compound; space group; functional; remark; formation energy [eV/atom]
trigonal PSCl; P3m1; r²SCAN+D3(BJ); -; -0.23
tetragonal Hf4PbSiAs6; I-42m; DFT-PBEsol; -; -0.61
orthorhombic IrRu3; Pmmm; PET-OMAD-S (machine-learned potential); -; 0.05
cubic Cs3SO4Cl; P-43m; SevenNet-0 (machine-learned potential); -; -1.82
cubic CaSrAgGa; F-43m; DFT (LDA); -; -0.32
monoclinic ordered HgGeP1.5As0.5; C2; DFT-HSE06; -; -0.03
tetragonal ordered LaIn0.5Al0.5; P4/mmm; SCAN+rVV10; -; -0.54
orthorhombic Zr6Ta3Ir2Rh; Cmmm; DFT (LDA); doubtful: it includes the strain energy of another functional's geometry; -0.38